the wet chemical oxidation of the Ga-Sb bond in GaSb (cluster model GaCl2(H2O)-SbH2) by aqueous H2O2 (with 3 extra water molecules treated explicitly, 1 mol L⁻¹ etchant, oxidation via a multistep mechanism) was studied in r²SCAN-D4/SMD//B3LYP-D4 (remark: this method missed its lab check; includes the metal's uptake of water; the metal may hold too few waters), where its G_rel of the reactant complex (RC) at 25 °C, with the infinitely separated reactants set to zero equals 0.7 kJ mol⁻¹, its Gibbs energy of the first transition state relative to the separated reactants (Sb-O forms, O-O breaks and 4 H transfers, 25 °C) equals 48.8 kJ/mol, its Gibbs energy of the intermediate relative to the separated reactants (with the bond whole and no new group other than water on the metal after the oxidant has split, 25 °C) equals -268.5 kJ/mol, its Gibbs energy of the second transition state relative to the separated reactants (Ga-O forms and Ga-Sb breaks, 25 °C) equals -256.8 kJ/mol and its product-complex free energy at 25 °C, referenced to the free reactants equals -347.0 kJ mol⁻¹.